DFT results

- cubic palladium monogermanide in P213: WC D(E) averaged from about 0.2 eV below to about 0.2 eV above E_F 0.320 states/eV per atom
- rhombohedral NbSSe in R3m, +1.6% (0001) biaxial strain, out-of-plane dimension fixed: LDA D(E) averaged from about 0.2 eV below to about 0.2 eV above E_F 0.942 states/eV per atom, mean magnitude of the group velocity on the Fermi surface 2.205 10⁵ m/s